When Y replacing La (9-fold site) in La$_{2}$Pt$_{2}$Ge$_{3}$ in No. 11 (1 in 8) is calculated with r2SCAN, the substitutional energy is 0.48 eV.
We ran r2SCAN on Ni replacing In in CuAu-type copper indium disulfide (1 in 8) and found that its substitutional energy is 1.19 eV.
When N replacing O in LaYSbO$_{2}$ in No. 107 (1 in 10) is calculated with r2SCAN, the substitutional energy is 4.58 eV.
We ran PBEsol on Pd replacing Al (site 3 of 3) in WAl$_{5}$ in No. 182 (1 in 30) and found that its substitutional energy is -0.75 eV.
When Ga replacing Si in dipalladium silicide in No. 225 (1 in 8) is calculated with r2SCAN, the substitutional energy is 0.06 eV.
We ran PET-OMat-S (machine-learned potential) on Nb replacing Hf in ordered Hf$_{1.5}$Zr$_{0.5}$C in No. 166 (1 in 12) and found that its substitutional energy is 0.40 eV.
We ran TM on Rh replacing Mo in scheelite-type barium molybdate(VI) in No. 88 (1 in 4) (remark: doubtful: it includes the strain energy of another functional's geometry) and found that its substitutional energy is 8.08 eV.
When Hf replacing Ti (site 3 of 3) in CrTi$_{3}$TaC$_{5}$ in No. 160 (1 in 12) is calculated with r2SCAN, the substitutional energy is 0.13 eV.
We ran r2SCAN+SOC on Au replacing Rh in VRh$_{2}$Ga in No. 123 (1 in 16) and found that its substitutional energy is 1.05 eV.
We ran HSE06 on Au replacing Pd in CoPdZn$_{6}$ in No. 123 (1 in 4) (remark: doubtful: it includes the strain energy of another functional's geometry) and found that its substitutional energy is 1.11 eV.
We ran optB88-vdW on Ba substituting for K in KAs2 in C2/m (1 in 12) (remark: doubtful: it includes the strain energy of another functional's geometry) and found that its substitutional energy is -0.43 eV.
We ran BEEF-vdW on K substituting for Sr in Sr2PdGa10 in I4/mmm (1 in 4) (remark: doubtful: it includes the strain energy of another functional's geometry) and found that its substitutional energy is 1.34 eV.
When In replacing Hg in mercury difluoride in No. 225 (1 in 16) is calculated with PBEsol+D3(BJ) (remark: doubtful: it includes the strain energy of another functional's geometry), the substitutional energy is -4.10 eV.
We ran SOGGA on Br replacing Se in ordered Cd$_{0.125}$Zn$_{0.875}$S$_{0.875}$Se$_{0.125}$ in No. 156 (1 in 4) (remark: doubtful: it includes the strain energy of another functional's geometry) and found that its substitutional energy is 0.59 eV.
When Sn replacing Ga (4-fold site) in Sr$_{2}$Au$_{4}$AgGa$_{3}$ in No. 21 (1 in 9) is calculated with r2SCAN, the substitutional energy is -0.20 eV.
We ran PET-OMat-S (machine-learned potential) on Ga replacing Ge in Co$_{6}$BGe$_{2}$ in No. 189 (1 in 6) and found that its substitutional energy is 0.02 eV.
When Sb replacing In in hexagonal yttrium indate in No. 185 (1 in 6) is calculated with PBEsol, the substitutional energy is 1.62 eV.
When Nb replacing Ti (12-fold site) in Ti$_{4}$Ga$_{2}$AlGe$_{5}$ in No. 5 (1 in 16) is calculated with PBEsol, the substitutional energy is 0.24 eV.
When Al replacing Cd in ordered Cd$_{0.25}$Hg$_{0.25}$Zn$_{0.5}$S in No. 6 (1 in 4) is calculated with PET-OMat-S (machine-learned potential), the substitutional energy is -0.95 eV.
When P replacing Se (3-fold site) in In$_{3}$Se$_{4}$ in No. 166 (1 in 16) is calculated with r2SCAN+D3(BJ), the substitutional energy is 1.36 eV.
We ran HSE06 on Ni replacing Mg in MgY$_{2}$N in No. 194 (1 in 8) and found that its substitutional energy is 0.91 eV.
When Re replacing Nb in 1T-niobium(IV) selenide (1 in 9) is calculated with r2SCAN+rVV10, the substitutional energy is 1.68 eV.
When In replacing Ag (site 3 of 3) in CaAg$_{6}$Al$_{6}$ in No. 12 (1 in 12) is calculated with PBEsol (remark: doubtful), the substitutional energy is 0.79 eV.
We ran LDA on Cr replacing Mo (site 2 of 2) in Mo$_{3}$VSe$_{8}$ in No. 187 (1 in 9) (remark: doubtful: it includes the strain energy of another functional's geometry) and found that its substitutional energy is 0.82 eV.